{"compound": "reduced-density amorphous InGaZnO₄ (ρ = 5.53 g cm⁻³)", "system": "O atom (bonded to 2 In and 1 Ga at 1.86 to 2.15 Å), quenched structure 3, no defects", "method": "r2SCAN with semicore states", "remark": "such values missed their lab check; a learned potential made the glass; the sign means little, as η is near 1", "NQCC C_Q for ¹⁷O [MHz]": 5.06}